HSE run on Hf4Ta2Al3C3 [C2/c], neutral Al vacancy (site 1 of 2), 24-atom cell, from the pure elements (remark: doubtful: it includes the strain energy of another functional's geometry) finished: formation energy E_f = 3.31 eV
r²SCAN run on TiW4 [I4/m, no. 87], (110) face, 19.9 Å slab finished: surface energy γ = 4.00 J m-2